Simulation summary

When C15 ScAl2 is calculated with WC, the near-Fermi-level density of states (DOS, window half-width ≈ 0.4 eV) is 0.569 states/eV per atom.